Computed values

We ran HSE on Ag2Zn(CO3)2 in R-3, no. 148 and found that its calculated E_gap is 3.13 eV.
We ran HSE on Cr2PaSe6 in C2/m and found that its calculated E_gap is 0.00 eV.
When Sr6P2NBr3 in C2/m is calculated with HSE, the calculated E_gap is 2.35 eV.
When La4BiSbTe2 in P2/m, no. 10 is calculated with r2SCAN+rVV10, the calculated E_gap is 0.00 eV.